| Compound | Space group | Theory | Remark | Result |
|---|---|---|---|---|
| Nb(110)/1L SnS2 contact | - | r2SCAN+rVV10 with HSE06 band edges | the sheet didn't stay whole; this method failed a lab check: a barrier's change between two contacts, against spectra | Ec − EF at the interface 1.23 eV; EF − Ev at the interface 1.24 eV |
| Fm-3m YH2(111) on top of Pna2_1 ZnSiN2(100) | - | r2SCAN+rVV10 with HSE06 band edges | this method failed a lab check: a barrier's change between two metals on one substrate | Ec − EF at the interface 1.74 eV; EF − Ev at the interface 3.14 eV |
| Cc Cu2GeSe3(010) on top of P4mm BaTiO3(110) | - | r2SCAN+rVV10 | - | interface separation energy 1.10 J m⁻²; minimum distance across the interface d_min 1.82 Å; interfacial dipole 1.49 eV |
| R-3m RbPrSe2(10-11)/F-43m GaAs(110) | - | r2SCAN+rVV10 with HSE06 band edges | 4f levels left out | VBM of the film relative to the substrate -0.676 eV; CBM of the film relative to the substrate 0.533 eV |
| Im-3m W(110) on top of P6_3mc MgTe(10-10), lattice match 3 | - | r2SCAN+rVV10 with HSE06 band edges | this method failed a lab check: a barrier's change between two metals on one substrate | Ec − EF at the interface 1.65 eV; EF − Ev at the interface 1.46 eV |
| CuAl2-type AgIn2 | - | DFT-r2SCAN | - | crystal density 8.33 g/cm³; formation energy with respect to competing phases 19 meV per atom; E_coh 2.60 eV atom⁻¹; D(EF) 0.38 per eV per atom |
| P-4m2 InGaAs2(100) [zincblende (110)] on P-3m1 CaMg2Bi2(0001) | - | r2SCAN+rVV10 with HSE06 band edges | - | VBM of the film relative to the substrate -0.732 eV; CBM of the film relative to the substrate -0.743 eV |
| Pmn2_1 Ag3PS4(110) on top of P6_3mc ZnO(10-10) | - | r2SCAN+rVV10 | - | interface separation energy 0.723 J m⁻²; minimum distance across the interface d_min 2.25 Å; interfacial dipole 0.200 eV |
| delta3-molybdenum mononitride | - | DFT-r2SCAN | the crystal is unstable | energy released on reaction with solid magnesium 2.21 eV per Mg atom |
| P63/mmc Nb4AlC3(0001) on F-43m ZnS(110) | - | r2SCAN+rVV10 | - | minimum distance across the interface d_min 2.49 Å; interfacial dipole 0.356 eV |
| TaCo4Al3 | I4/mmm | DFT-r2SCAN | - | crystal density 8.47 g/cm³; formation energy with respect to competing phases 26 meV per atom; E_coh 5.20 eV atom⁻¹; D(EF) 0.25 per eV per atom |
| Pm-3m TmTl(110) on top of Pm-3m HoTl(110), lattice match 2 | - | r2SCAN+rVV10 | - | interface separation energy 1.90 J m⁻²; minimum distance across the interface d_min 3.05 Å; ΔΦ (film relative to the substrate) 0.0269 eV |